First-principles data

Crystal & Symmetry & Case & Functional & Result \\
\hline
MgPtGa & P63/mmc & - & a learned potential, on a structure that the potential relaxed and DFT didn't & MLIP-relaxed volume (no DFT relaxation) 15.93 Å³ per atom; formation energy from a machine-learning potential on its own relaxed structure without DFT relaxation -0.672 eV per atom; ML-potential decomposition energy (negative if stable, structure relaxed by the potential and not by DFT) 50 meV/atom \\
SnSF2 & P1 & - & r²SCAN+rVV10 & volume per atom 19.9 Å³ per atom \\
Mn3ClF5 & Cmmm & - & r²SCAN+U & volume per atom 14.4 Å³ per atom \\
Mn3SiO8 & C2/m & double counting: following, kelvin: 600 & r²SCAN+DMFT at 600 K & magnetic-ion PDOS normalized to the total DOS at the poorer DMFT gap edge (0 when the gap is absent or determined by a wide band) 50 % \\
V3CoNi2Si3 & Pnma & (110) surface & r²SCAN & specific surface energy 2.51 J m-2 \\
BaSc2O4 & Fd-3m & - & PBEsol & ΔEf -3.30 eV per atom \\
LaSbTe3 & P2/m & - & r²SCAN+rVV10 & ΔEf -1.00 eV per atom \\
GdLuY2RuBr5 & P1 & - & r²SCAN & D_calc 5.59 g/cm3; energy relative to competing phases 36 meV/atom; cohesive energy 4.52 eV per atom; D(EF) 0.21 per eV per atom \\
Mn3CuPo4 & I-42m & - & r²SCAN & incompressibility 40 GPa \\
MnFeB & Ima2 & - & r²SCAN & net magnetic moment μ 1.61 μ_B/atom \\
Zn2MnO3 & Cm & - & r²SCAN+U & ΔEf -1.78 eV per atom \\
MgCo8Ru3 & P-3m1 & - & PBEsol & net magnetic moment μ 0.00 μ_B/atom \\
ScOsO4 & I41md & - & HSE06 & theoretical minimum direct energy gap 1.68 eV; D_calc 7.29 g/cm3; energy relative to competing phases -21 meV/atom \\
Ge2TeS6 & P21/c & - & r²SCAN+rVV10 & net magnetic moment μ 0.00 μ_B/atom \\
PbNiO3 & Fd-3m & - & r²SCAN & volume per atom 11.8 Å³ per atom \\
Li3GeS2 & R-3m & - & r²SCAN & energy relative to competing phases 34 meV/atom \\